ScInN$_2$ (space group #123) by MACE-MPA-0+D3(BJ) (machine-learned potential) -> energy relative to the ordered R$\bar{3}$m structure 13.94 meV per atom
CaMg (space group #166), C2/m order by MS2 (remark: doubtful: it includes the strain energy of another functional's geometry) -> energy relative to the ordered R$\bar{3}$m structure 0.851 meV per atom
CaMgS2 (space group Fd-3m) by PBEsol -> energy relative to the ordered R$\bar{3}$m structure 0.048 meV per atom
NiFe (space group #74) by LDA (remark: doubtful: it includes the strain energy of another functional's geometry) -> energy relative to the ordered R$\bar{3}$m structure -16.55 meV per atom
L10 CoNi by BLYP (remark: doubtful: it includes the strain energy of another functional's geometry) -> energy relative to the ordered R$\bar{3}$m structure -3.884 meV per atom
AgIn (space group #12) by r2SCAN (remark: doubtful) -> energy relative to the ordered R$\bar{3}$m structure -5.998 meV per atom
CoNiSi$_4$ (space group #123) by GFN1-xTB (tight binding) -> energy relative to the ordered R$\bar{3}$m structure -4.108 meV per atom
TiTaC$_2$ (space group #123) by RPBE (remark: doubtful: it includes the strain energy of another functional's geometry) -> energy relative to the ordered R$\bar{3}$m structure -9.734 meV per atom
CoAl (space group Imma) by MACE-MPA-0 (machine-learned potential) -> energy relative to the ordered R$\bar{3}$m structure -6.982 meV per atom
Ag$_2$ClBr (space group #227) by B3LYP (remark: doubtful: it includes the strain energy of another functional's geometry) -> energy relative to the ordered R$\bar{3}$m structure 0.054 meV per atom
PtAu (space group Fd-3m) by RPBE (remark: doubtful) -> energy relative to the ordered R$\bar{3}$m structure 2.452 meV per atom
MgZnSe$_2$ (space group #74) by AM05 -> energy relative to the ordered R$\bar{3}$m structure -3.509 meV per atom
LiNiO2 (space group Fd-3m) by r2SCAN (remark: doubtful: it includes the strain energy of another functional's geometry) -> energy relative to the ordered R$\bar{3}$m structure 0.077 meV per atom
MgZnO$_2$ (space group #227) by optB88-vdW (remark: doubtful: it includes the strain energy of another functional's geometry) -> energy relative to the ordered R$\bar{3}$m structure 0.257 meV per atom
SnGeTe$_2$ (space group #227) by LAK (remark: doubtful: it includes the strain energy of another functional's geometry) -> energy relative to the ordered R$\bar{3}$m structure -0.174 meV per atom
Zr$_2$CN (space group #227) by PET-MAD-S 1.6 (machine-learned potential) -> energy relative to the ordered R$\bar{3}$m structure 0.562 meV per atom